crystal & symmetry & theory & volume [Å³ per atom] \\
\hline
In2Ga2AsSbP2 & Pm & PET-OMAD-S (machine-learned potential) & 25 \\